First-principles data

| Formula | Symmetry | Method | Remark | Energy of mixing from NbS2 and TaS2 in the P42/mnm structure [meV/atom] |
|---|---|---|---|---|
| ordered Ta0.75Nb0.25S2 | Immm, No. 71 | HSE06 | doubtful: the cell and its end members may not have kept one structure | -2.882 |